First-principles data

formula & space group & theory & volumetric mass density [g cm⁻³] & lab value \\
\hline
BaMoO3 & Cm & r2SCAN+U & 6.41 & BaMoO3 (perovskite type, Pm-3m): density = 7.079 g/cm³ (X-ray cell volume) \\